{"formula": "Hf3CoNi2Al3", "sg": "P-62m", "xc": "HISS", "volume per atom [Å^3/atom]": 15.3}
{"formula": "Ni3AgCu4", "sg": "Pmm2", "xc": "PBEsol", "volume per atom [Å^3/atom]": 11.6}
{"formula": "Y6Rh5Pd", "sg": "Cmmm", "xc": "r²SCAN+D3(BJ)", "volume per atom [Å^3/atom]": 19.8}
{"formula": "SrZn2Sn2", "sg": "P2_1/m", "xc": "PET-OMat-S (machine-learned potential)", "volume per atom [Å^3/atom]": 25.0}
{"formula": "PdNiCu2", "sg": "R-3m", "xc": "PBEsol", "volume per atom [Å^3/atom]": 12.0}
{"formula": "HfZrMo4O16", "sg": "Pm", "xc": "PBEsol", "volume per atom [Å^3/atom]": 17.9}
{"formula": "KNa2VO4", "sg": "I-42m", "xc": "PET-OMat-S+D3(BJ) (machine-learned potential)", "volume per atom [Å^3/atom]": 15.1}
{"formula": "Ni4InSb", "sg": "Cmcm", "xc": "PBEsol", "volume per atom [Å^3/atom]": 13.9}
{"formula": "V8SeS3", "sg": "I4mm", "xc": "rev-vdW-DF2", "volume per atom [Å^3/atom]": 14.6}
{"formula": "VCo2B4", "sg": "Immm", "xc": "HSE06", "volume per atom [Å^3/atom]": 7.5}
{"formula": "CdZnS2", "sg": "Pmc21", "xc": "Stillinger-Weber (force field)", "volume per atom [Å^3/atom]": 22.2}
{"formula": "ScZrSe3", "sg": "P-6c2", "xc": "HISS", "volume per atom [Å^3/atom]": 24.0}
{"formula": "CaNbIr2Al", "sg": "F222", "xc": "PBEsol+SOC", "volume per atom [Å^3/atom]": 18.9}
{"formula": "Cu3CoSe4", "sg": "P-43m", "xc": "MACE-MPA-0 (machine-learned potential)", "volume per atom [Å^3/atom]": 21.9}
{"formula": "VSn2TaTe5Se3", "sg": "Pm", "xc": "r²SCAN+D3(BJ)", "volume per atom [Å^3/atom]": 28.0}
{"formula": "Sc4Co3RuC8", "sg": "I-42m", "xc": "HISS", "volume per atom [Å^3/atom]": 10.2}